Calculated properties

crystal & space group & system & theory & remark & result \\
\hline
F2 Nb1 O8 Ti2 V1 & Cm & - & PBEsol & - & formation energy -2.9 eV/atom \\
C2H12Ga2N2 & P2_1/c & at 8 GPa & rVV10 & without LO-TO splitting & highest zone-center phonon 3288 cm-1 \\
SrY2Cl8 & P4/mmm & - & DD-r2SCANH & - & theoretical band gap 6.0 eV \\
Sn2 Te6 Ti1 & R-3 & - & rev-vdW-DF2 & - & volume 30 Å³/atom \\
Al7 Bi3 P2 Sb2 & Cm & - & LDA & doubtful: it includes the strain energy of another functional's geometry & formation energy -0.1 eV/atom \\
F3 Mn1 & Pm-3m & spins alternating (001) planes & r2SCAN & doubtful: it includes the strain energy of another functional's geometry & energy relative to the ferromagnetic start 121.3 meV per Mn atom \\
Hf2FeIr3 & Cmmm & +1.5% uniaxial strain along [001] & PBEsol+SOC & - & density of states within about 0.2 eV of the Fermi level 0.818 states/eV per atom; largest spin moment on one atom 1.917 μB; largest orbital moment on one atom, in size 0.078 μB \\
Ti3Si5C8 & P3m1 & - & AM05 & - & electron effective mass 0.68 m_e \\
Cr1 Ru2 & C2/m & - & rev-vdW-DF2 & - & theoretical band gap 0.0 eV \\
Co4 Ga2 Mg1 W1 & P4/mmm & - & PBEsol+DMFT & - & largest lasting moment of a d shell in the paramagnet 0.416 μB; largest instantaneous moment of a d shell 1.428 μB; mass enhancement of the quasiparticles 1.761 \\
Ge1 Li1 Rh1 Zr1 & F-43m & - & LDA & without LO-TO splitting & highest zone-center phonon 407 cm-1 \\
As1 Ca1 Ga1 O1 & P6_3mc & +0.75% shear strain between [0001] and [1-100] & PBEsol & doubtful & electron effective mass 0.13 m_e \\
Rh3Ni3Ru2Al8 & P4/mmm & -0.5% biaxial strain in the (001) plane & LDA & - & density of states within about 0.4 eV of the Fermi level 0.350 states/eV per atom \\
Ba4Ta2O9 & P63/m & - & LC-ωPBE & - & theoretical band gap 11.0 eV \\
Al2 As7 B3 Ga2 & R3m & - & MACE-MPA-0 (machine-learned potential) & - & volume 19 Å³/atom \\
ordered Zn0.25Hg0.75S & R3m & - & PET-OMAD-S (machine-learned potential) & - & bulk modulus 61 GPa \\
MnPt6In & P4/mmm & +3.6% shear strain between [110] and [001] & PBEsol & - & density of states within about 0.2 eV of the Fermi level 0.759 states/eV per atom; spin polarisation near the Fermi level 15.07 %; largest spin moment on one atom 3.617 μB; energy relative to the unstrained cell 5.735 meV/atom; shear stress 3.373 GPa \\
Mg6SnO8 & Fm-3m & - & LAK & - & electron effective mass 0.36 m_e \\
Bi1 Fe2 Pd9 & I4/mmm & at 10 GPa & PBEsol & not the ground state & theoretical band gap 0.0 eV \\
As1 Bi1 Se2 Te1 & R-3m & - & PET-OMat-S+D3(BJ) (machine-learned potential) & - & lowest optical phonon at the zone centre (negative if imaginary) 16.34 cm⁻¹ \\
C54 TiGe2 & - & +0.5% biaxial strain in the (010) plane & LDA & - & density of states within about 0.2 eV of the Fermi level 0.373 states/eV per atom \\
Ni2 Ti3 Zn1 & P4/mmm & - & rVV10 & - & density of states within about 0.2 eV of the Fermi level 1.361 states/eV per atom \\
double perovskite Ba2CdWO6 & Fm-3m & - & LDA & - & theoretical band gap 3.0 eV \\
Mo1 Nb2 Re1 Se8 & P3m1 & -1% biaxial strain in the (0001) plane & r2SCAN & - & density of states within about 0.4 eV of the Fermi level 0.514 states/eV per atom \\